LDA gives ZrO<sub>2</sub> (polar orthorhombic Pca2₁) doped with Ga on 6.25% of the cation sublattice and charge-balanced by vacancies on 1.56% of O sites (zero pressure, one Zr<sub>30</sub>Ga<sub>2</sub>O<sub>63</sub> SQS) (remark: not checked against measurements) a direction-averaged optical permittivity of 5.42. r2SCAN predicts that HfO<sub>2</sub> (polar orthorhombic Pca2₁) doped with Sb on 18.8% of the cation sublattice and charge-balanced by vacancies on 4.69% of O sites (zero pressure, one Hf<sub>26</sub>Sb<sub>6</sub>O<sub>61</sub> SQS) (remark: not checked against measurements) has a direction-averaged optical permittivity of 4.97. r2SCAN+rVV10 predicts that polar orthorhombic (Pca21) HfO2 with Ba on 6.25% of the cation sites and compensating vacancies on 3.12% of the O sites (stress-free, one quasi-random Hf30Ba2O62 cell) (remark: not checked against measurements) has a direction-averaged optical permittivity of 4.69. HSE06 predicts that polar Pca2₁ ZrO<sub>2</sub> with cation-site fractions of 12.5% Gd and 12.5% Nb (zero pressure, one Zr<sub>24</sub>Gd<sub>4</sub>Nb<sub>4</sub>O<sub>64</sub> SQS) (remark: not checked against measurements; the polar phase is strongly distorted) has a direction-averaged optical permittivity of 4.66. r2SCAN gives monoclinic (P21/c) ZrO<sub>2</sub>:Si, 12.5% cation substitution, dopants in successive adjacent cation planes perpendicular to the polar phase's c direction (Zr<sub>28</sub>Si<sub>4</sub>O<sub>64</sub> supercell, zero stress) (remark: not checked against measurements; the monoclinic phase is strongly distorted) a direction-averaged optical permittivity of 4.66. LDA predicts that orthorhombic Pca2_1 HfO<sub>2</sub> with Y and Si on 6.25% and 3.12% of the cation sites and compensating V_O on 1.56% of the O sites (zero pressure, one Hf<sub>29</sub>Y<sub>2</sub>SiO<sub>63</sub> SQS) (remark: not checked against measurements) has a direction-averaged optical permittivity of 5.03. r2SCAN gives tetragonal (P42/nmc) ZrO<sub>2</sub>:Gd with Gd at a cation-site fraction of 18.8% and compensating V_O at an O-site fraction of 4.69% (zero pressure, one Zr<sub>26</sub>Gd<sub>6</sub>O<sub>61</sub> SQS) (remark: not checked against measurements; the tetragonal cell is distorted, and is tetragonal only on average; nearer to cubic than to tetragonal) a direction-averaged optical permittivity of 4.87. HSE06 predicts that Ga/Ta co-doped tetragonal Hf<sub>0.5</sub>Zr<sub>0.5</sub>O<sub>2</sub> (P42/nmc) with 12.5% Ga and 12.5% Ta on the cation sites (zero pressure, one Hf<sub>12</sub>Zr<sub>12</sub>Ga<sub>4</sub>Ta<sub>4</sub>O<sub>64</sub> SQS) (remark: not checked against measurements; the tetragonal cell is distorted, and is tetragonal only on average; the cell is held, and may deform if free) has a direction-averaged optical permittivity of 4.51. LDA predicts that (Ba, Nb) co-doped monoclinic ZrO<sub>2</sub> (P21/c) with 3.12% Ba and 6.25% Nb on the cation sites (zero pressure, one Zr<sub>29</sub>Nb<sub>2</sub>BaO<sub>64</sub> SQS) (remark: not checked against measurements) has a direction-averaged optical permittivity of 5.43. r2SCAN+rVV10 predicts that polar Pca2₁ HfO<sub>2</sub> with cation-site fractions of 6.25% Y and 6.25% Nb (zero pressure, one Hf<sub>28</sub>Y<sub>2</sub>Nb<sub>2</sub>O<sub>64</sub> SQS) (remark: not checked against measurements) has a direction-averaged optical permittivity of 4.81. LDA gives tetragonal (P42/nmc) Hf<sub>0.5</sub>Zr<sub>0.5</sub>O<sub>2</sub> co-doped with Y on 3.12% and Sc on 3.12% of the cation sites, with compensating vacancies on 1.56% of the O sites (zero pressure, one Hf<sub>15</sub>Zr<sub>15</sub>YScO<sub>63</sub> SQS) (remark: not checked against measurements) a direction-averaged optical permittivity of 5.35. LDA gives tetragonal (P42/nmc) Hf0.5Zr0.5O2 with Ti on 6.25% of the cation sites (clamped to the polar phase's (001) plane at 0% biaxial strain, in its own lowest orientation, one quasi-random Hf15Zr15Ti2O64 cell) (remark: not checked against measurements) a direction-averaged optical permittivity of 5.44. r2SCAN+rVV10 predicts that ZrO<sub>2</sub>, tetragonal, S.G. P42/nmc (film constrained in plane to the (101) net of the polar phase, biaxially strained by -3%, in its own energetically favored orientation) (remark: not checked against measurements) has a direction-averaged optical permittivity of 5.09. r2SCAN predicts that Ge-doped t-Hf<sub>0.5</sub>Zr<sub>0.5</sub>O<sub>2</sub> (P42/nmc, 6.25% Ge on cation sites) (zero pressure, one Hf<sub>15</sub>Zr<sub>15</sub>Ge<sub>2</sub>O<sub>64</sub> SQS) (remark: not checked against measurements; the cell is held, and may deform if free) has a direction-averaged optical permittivity of 4.84. r2SCAN+rVV10 predicts that tetragonal (P42/nmc) Hf<sub>0.5</sub>Zr<sub>0.5</sub>O<sub>2</sub> with uncompensated O vacancies on 1.56% of the O sites (in-plane cell vectors of the polar phase's (111) plane scaled by +2% biaxial strain, own orientation of lowest energy, one special quasi-random Hf<sub>16</sub>Zr<sub>16</sub>O<sub>63</sub> cell) (remark: not checked against measurements; the tetragonal cell is distorted, and is tetragonal only on average) has a direction-averaged optical permittivity of 5.04. LDA predicts that tetragonal (P42/nmc) Hf<sub>0.5</sub>Zr<sub>0.5</sub>O<sub>2</sub>:Ba with Ba at a cation-site fraction of 3.12% and compensating V_O at an O-site fraction of 1.56% (in-plane cell vectors of the polar phase's (111) plane scaled by +2% biaxial strain, own orientation of lowest energy, one special quasi-random Zr<sub>16</sub>Hf<sub>15</sub>BaO<sub>63</sub> cell) (remark: not checked against measurements; the tetragonal cell is distorted, and is tetragonal only on average) has a direction-averaged optical permittivity of 5.30. LDA gives Si-doped t-Hf<sub>0.5</sub>Zr<sub>0.5</sub>O<sub>2</sub> (P42/nmc, 6.25% Si on cation sites) (zero pressure, one Hf<sub>15</sub>Zr<sub>15</sub>Si<sub>2</sub>O<sub>64</sub> SQS) (remark: not checked against measurements; the tetragonal cell is distorted, and is tetragonal only on average; the cell is held, and may deform if free) a direction-averaged optical permittivity of 5.25. r2SCAN+rVV10 gives monoclinic P21/c HfO<sub>2</sub> with 6.25% cation-site Sm doping and 1.56% of O sites vacant for charge compensation (zero pressure, one Hf<sub>30</sub>Sm<sub>2</sub>O<sub>63</sub> SQS) (remark: not checked against measurements) a direction-averaged optical permittivity of 4.52. PBEsol predicts that polar orthorhombic (Pca21) Hf0.5Zr0.5O2 with In on 3.12% of the cation sites and Ta on 3.12% of the cation sites (stress-free, one quasi-random Hf15Zr15InTaO64 cell) (remark: not checked against measurements) has a direction-averaged optical permittivity of 5.35. HSE06 predicts that tetragonal (P42/nmc) HfO2 with Ce on 12.5% of the cation sites, with the dopants filling adjacent cation planes in turn, normal to the polar phase's b axis (stress-free, Hf28Ce4O64 cell) (remark: not checked against measurements) has a direction-averaged optical permittivity of 4.62. r2SCAN+rVV10 predicts that monoclinic (P21/c) HfO2 with Bi on 12.5% of the cation sites and compensating vacancies on 3.12% of the O sites (stress-free, one quasi-random Hf28Bi4O62 cell) (remark: not checked against measurements) has a direction-averaged optical permittivity of 4.72. PBEsol predicts that monoclinic P21/c Hf<sub>0.5</sub>Zr<sub>0.5</sub>O<sub>2</sub> with 18.8% cation-site Dy doping and 4.69% of O sites vacant for charge compensation (zero pressure, one Hf<sub>13</sub>Zr<sub>13</sub>Dy<sub>6</sub>O<sub>61</sub> SQS) (remark: not checked against measurements) has a direction-averaged optical permittivity of 4.90. r2SCAN+rVV10 gives tetragonal (P42/nmc) Hf<sub>0.5</sub>Zr<sub>0.5</sub>O<sub>2</sub>:Gd with Gd at a cation-site fraction of 6.25% and compensating V_O at an O-site fraction of 1.56% (in-plane cell vectors of the polar phase's (111) plane scaled by +3% biaxial strain, own orientation of lowest energy, one special quasi-random Hf<sub>15</sub>Zr<sub>15</sub>Gd<sub>2</sub>O<sub>63</sub> cell) (remark: not checked against measurements; the tetragonal cell is distorted, and is tetragonal only on average) a direction-averaged optical permittivity of 4.81. r2SCAN gives monoclinic (P21/c) Hf0.5Zr0.5O2 with Sc on 3.12% of the cation sites and P on 3.12% of the cation sites (stress-free, one quasi-random Hf15Zr15ScPO64 cell) (remark: not checked against measurements) a direction-averaged optical permittivity of 4.62.